Calculated properties

[r²SCAN] SrIrAl2 [R-3m]: Fermi-level density of states g(EF) in the presence of SOC = 0.32 per eV per atom
[r²SCAN] Sr2Pt3O9 [I23]: E_f = -1.40 eV atom⁻¹